Formula & Functional & Remark & Bulk static εr of the film material along the surface normal & High-frequency relative permittivity ε∞ of the film's bulk crystal along the interface normal \\
\hline
monoclinic Nb₂O₅(100)/cubic Ir(111) interface & r2SCAN+rVV10 & this method missed its lab check & 39.3 & 5.78 \\
orthorhombic YAlO₃(001)/bcc Mo(110) interface & r2SCAN+rVV10 & this method missed its lab check & 17.1 & 3.94 \\
P-3m1 La2O3(0001) on Pm-3m NiAl(111) & r2SCAN+rVV10 & this method missed its lab check & 24.9 & 4.42 \\
Fm-3m ZrO2(111) on monolayer HfS2 & r2SCAN+rVV10 & this method missed its lab check & 37.8 & 5.33 \\
P63mc BeO(11-20) on Im-3m Fe(100) & r2SCAN+rVV10 & this method missed its lab check & 6.71 & 2.95 \\
R-3c Ga2O3(01-12) on P63/mmc Ru(10-11) & r2SCAN+rVV10 & this method missed its lab check & 13.9 & 4.04 \\
rock-salt MgO(100)/β-Mo₂N(001) interface & r2SCAN+rVV10 & this method missed its lab check & 9.38 & 3.01 \\
trigonal La₂O₃(0001)/bcc Mo(111) interface & r2SCAN+rVV10 & this method missed its lab check & 24.9 & 4.42 \\
hexagonal BN(0001)/δ-NbN(100) interface & r2SCAN+rVV10 & this method missed its lab check & 3.34 & 2.77 \\
orthorhombic PbZrO₃(001) (distorted by relaxation)/cubic NiAl(110) interface & r2SCAN+rVV10 & this method missed its lab check & 89.1 & 5.72 \\
rhombohedral LaAlO₃(112̄0) (distorted by relaxation)/cubic RuAl(110) interface & r2SCAN+rVV10 & this method missed its lab check & 24.9 & 4.45 \\
monoclinic ScAl₃N₄(010)/1L-MoS₂ interface & r2SCAN+rVV10 & this method missed its lab check & 9.08 & 4.82 \\
orthorhombic Si₂N₂O(010)/bcc Ta(100) interface & r2SCAN+rVV10 & this method missed its lab check & 6.12 & 3.27 \\
tetragonal HfO₂(100) (distorted by relaxation)/fcc Au(110) interface & r2SCAN+rVV10 & this method missed its lab check & 89.9 & 4.92 \\
tetragonal ZrO₂(001)/bcc Mo(100) interface & r2SCAN+rVV10 & this method missed its lab check & 18.1 & 4.73 \\
tetragonal HfO₂(001) (distorted by relaxation)/bcc Mo(100) interface & r2SCAN+rVV10 & this method missed its lab check & 16.9 & 4.48 \\
fluorite CaF₂(111)/fcc Au(111) interface & r2SCAN+rVV10 & this method missed its lab check & 7.05 & 2.20 \\
rock-salt MgO(100)/tetragonal WSi₂(001) interface & r2SCAN+rVV10 & this method missed its lab check & 9.38 & 3.01 \\
rhombohedral Al₂O₃(0001)/hexagonal Ru(0001) interface & r2SCAN+rVV10 & this method missed its lab check & 11.2 & 3.08 \\
orthorhombic Si₂CN₄(100)/bcc Nb(100) interface & r2SCAN+rVV10 & this method missed its lab check & 5.17 & 2.85 \\
rhombohedral YOF(0001)/hexagonal Co(0001) interface & r2SCAN+rVV10 & this method missed its lab check & 11.3 & 3.11 \\
cubic BaF₂(111)/hexagonal WN(0001) interface & r2SCAN+rVV10 & this method missed its lab check & 7.33 & 2.30 \\
orthorhombic Si₂CN₄(100)/bcc Ta(100) interface & r2SCAN+rVV10 & this method missed its lab check & 5.17 & 2.85 \\
Fm-3m BaF2(111) on Fm-3m Cu(111) & r2SCAN+rVV10 & this method missed its lab check & 7.33 & 2.30 \\